Computed values

| crystal | space group | system | theory | result |
|---|---|---|---|---|
| F6 Ga1 Sc1 | R-3 | - | LDA | bulk modulus 27 GPa |
| FeB-type TiSi | Pnma | (010)-oriented surface, 5.5 Å thick film | PBEsol | DOS near EF (about ±0.2 eV) 0.615 states/eV per atom |
| Ag3 Cu4 Pt1 | R3m | - | EAM (force field) | C44 32.55 GPa |
| face-centered cubic Au | - | (001)-oriented surface, 10.2 Å thick film | revPBE | DOS near EF (about ±0.2 eV) 0.260 states/eV per atom |